Computed values

DFT (PBEsol) run on InAl2As2Sb in Imm2 finished: effective mass of electrons = 0.06 m0
DFT (PBE) run on LaYGeI2, freestanding sheet, -1.5% in-plane biaxial strain (remark: doubtful: the gap is so narrow that the bands may be inverted) finished: effective mass of electrons = 0.21 m0
AM05 run on HfSiO4 in P-6m2, -3% (0001) biaxial strain finished: effective mass of electrons = 0.68 m0
DFT (r2SCAN) run on Mg3Zn3STe5 in P3m1 finished: effective mass of electrons = 0.16 m0
RPBE run on ScSi2NbO8 in I-4m2 finished: effective mass of electrons = 2.01 m0
DFT (PBEsol) run on AgCrS2 in R3m, -1.5% uniaxial strain along [1-100] (remark: doubtful) finished: effective mass of electrons = 0.64 m0
DFT (PBE) run on InVO4 in Cmmm finished: effective mass of electrons = 0.82 m0
GFN1-xTB (tight binding) run on W2Mo2SSe7 in P3m1, -2.4% biaxial strain in the (0001) plane, other dimensions held finished: effective mass of electrons = 0.96 m0
LAK run on ScInN2 in P4/mmm finished: effective mass of electrons = 0.14 m0
DFT (r2SCAN) run on ordered SnS1.75Se0.25 in Cm, uniaxially strained by +2% along [001] finished: effective mass of electrons = 0.40 m0
PBE+D3(BJ) run on In5GaSe5S in P3m1 (remark: doubtful: the gap is so narrow that the bands may be inverted) finished: effective mass of electrons = 0.07 m0
DFT-LDA run on Sn3GeSi2N8 in Pm, +1.5% biaxial strain in the (100) plane, other dimensions held finished: effective mass of electrons = 0.26 m0